First-principles data

Formula & Symmetry & Case & Theory & Calculated direct band gap [eV] & measured \\
\hline
(11$\bar{2}$0) AlAs$_{3}$GaIn surface & #156 & 8.2 Å thick layer & hybrid DFT (HSE06) & 1.992 & - \\
InGaAsSb & Pmm2 & (010) surface, 11.0 Å film & HSEsol & 0.728 & - \\
ReSTe & #216 & - & hybrid DFT (HSE06) & 1.174 & - \\
(0 1 0) As$_{3}$Ga$_{2}$In surface & #36 & 10.6 Å thick layer & HSE06@PBE & 1.447 & - \\
alpha-PbO2-type germanium oxide & #60 & - & HSE06@PBE & 3.538 & GeO2 (rutile, P42/mnm): band gap = 4.68 eV \\
titania & - & (001) slab, with a thickness of about 14 Å & DFT (LDA) & 2.699 & - \\
Ga$_{2}$SSe & #156 & two-dimensional structure, 4-layer-thick film & PBE+D3(BJ) & 1.112 & - \\
SSe$_{7}$W$_{4}$ & #8 & - & HSE06@PBE & 1.837 & - \\
(1 0 0) Al$_{2}$As$_{2}$In$_{3}$Sb$_{3}$ surface & #44 & 8.9 Å thick layer & DFT-PBE & 0.683 & - \\
(0 1 0) Ge$_{2}$STe surface & #8 & 16.1 Å thick layer & hybrid DFT (HSE06) & 1.330 & - \\
S$_{3}$SeW$_{2}$ & #31 & two-dimensional structure, 1 ML & PBE+D3(BJ) & 1.821 & - \\
(1 1 1) antifluorite dicalcium silicide surface & - & 12.4 Å thick layer & DFT-PBEsol & 0.718 & bulk Ca2Si (Pnma): band gap = 0.9 eV (298 K, from conductivity slope or optical absorption edge, not stated which) \\